Task: estimate the PBE result for GeSi4C5 in R3m, No. 160.
Answer: enthalpy of formation -0.13 eV per atom

Q: What does PBE give for YScO3 in Pm-3m, No. 221?
A: The enthalpy of formation is -3.07 eV per atom.

Q: What does SevenNet-0 (machine-learned potential) give for InB2As3 in Fmm2 (remark: doubtful: it includes the strain energy of another functional's geometry)?
A: The enthalpy of formation is 0.42 eV per atom.

Q: What does PBEsol give for Mo2PtAg in Pmm2 (remark: doubtful: it includes the strain energy of another functional's geometry)?
A: The enthalpy of formation is 0.09 eV per atom.

Q: What does r2SCAN give for Sc2YAlO6 in R3, No. 146 (remark: doubtful: it includes the strain energy of another functional's geometry)?
A: The enthalpy of formation is -3.66 eV per atom.

Q: What does PET-OMAD-S (machine-learned potential) give for Nb4AsP3 in Fdd2, No. 43?
A: The enthalpy of formation is -1.00 eV per atom.

Q: What does PET-OMat-S (machine-learned potential) give for Cu2InSb in P4/mmm, No. 123?
A: The enthalpy of formation is 0.22 eV per atom.

Task: estimate the PBE result for Ti6V2C5 in R-3m, No. 166.
Answer: enthalpy of formation -0.66 eV per atom

Task: estimate the PBE result for ScPb2TaO6 in P4/mmm, No. 123.
Answer: enthalpy of formation -2.34 eV per atom

Task: estimate the MACE-MPA-0 (machine-learned potential) result for LiLu4AlS8 in F-43m.
Answer: enthalpy of formation -1.81 eV per atom

Q: What does LDA give for BiSb3S6 in R3m, No. 160?
A: The enthalpy of formation is -0.36 eV per atom.

Q: What does LDA give for In2GaAs3 in Cmc2_1, No. 36 (remark: doubtful: it includes the strain energy of another functional's geometry)?
A: The enthalpy of formation is -0.22 eV per atom.

Q: What does WC give for CdZnSc4O8 in F-43m, No. 216?
A: The enthalpy of formation is -2.94 eV per atom.

Task: estimate the MACE-MPA-0 (machine-learned potential) result for CuGa2Al3O8 in P1, No. 1 (remark: doubtful).
Answer: enthalpy of formation -2.37 eV per atom

Q: What does PBE give for InAlO3 in Cm, No. 8?
A: The enthalpy of formation is -2.14 eV per atom.

Q: What does MACE-MPA-0 (machine-learned potential) give for a nanosheet of BiSb3Se6?
A: The enthalpy of formation is -0.31 eV per atom.

Task: estimate the PBEsol result for Zn2SSe in P63mc.
Answer: enthalpy of formation -0.73 eV per atom

Task: estimate the PBE result for KLiNb2O6 in R3 (remark: doubtful: it includes the strain energy of another functional's geometry).
Answer: enthalpy of formation -2.47 eV per atom

Task: estimate the PET-OMat-S (machine-learned potential) result for Ag3Bi2SbS6 in P-3m1.
Answer: enthalpy of formation -0.20 eV per atom

Task: estimate the r2SCAN result for Hf3Ti2N5 in R-3m (remark: doubtful: it includes the strain energy of another functional's geometry).
Answer: enthalpy of formation -1.96 eV per atom

Q: What does WC give for WCrO6 in P4/mmm, No. 123 (remark: doubtful: it includes the strain energy of another functional's geometry)?
A: The enthalpy of formation is -1.77 eV per atom.

Q: What does PBE give for AlGaAs2 in Cm (Cm order with 56% unlike pairs) (remark: doubtful: it includes the strain energy of another functional's geometry)?
A: The enthalpy of formation is -0.40 eV per atom.

Q: What does PBE give for BaSrO4 in I422, No. 97?
A: The enthalpy of formation is -1.66 eV per atom.

Q: What does vdW-DF-C09 give for Y2ScInN4 in R3m, No. 160 (remark: doubtful: it includes the strain energy of another functional's geometry)?
A: The enthalpy of formation is -1.70 eV per atom.

Task: estimate the PBEsol result for InAlGa2Se6 in Cm.
Answer: enthalpy of formation -0.56 eV per atom

Task: estimate the PET-OMAD-S (machine-learned potential) result for Ge7C in P3m1, No. 156.
Answer: enthalpy of formation 0.32 eV per atom

Q: What does LDA give for Fe3AlSi in Pm-3m, No. 221 (remark: doubtful: it includes the strain energy of another functional's geometry)?
A: The enthalpy of formation is 0.54 eV per atom.

Q: What does PBE+D3 give for Cu3AuBr4 in I4/mmm, No. 139 (remark: doubtful: it includes the strain energy of another functional's geometry)?
A: The enthalpy of formation is -0.09 eV per atom.

Q: What does LDA give for NbSiC2 in R3m, No. 160 (remark: doubtful: it includes the strain energy of another functional's geometry)?
A: The enthalpy of formation is 0.14 eV per atom.

Task: estimate the PBEsol result for Sr2ZrHfO6 in I4/m, No. 87.
Answer: enthalpy of formation -3.46 eV per atom

Task: estimate the PW91 result for ScGaN2 in P3m1.
Answer: enthalpy of formation -1.24 eV per atom

Task: estimate the PBE result for LaMg2Ge2 in P-3m1.
Answer: enthalpy of formation -0.49 eV per atom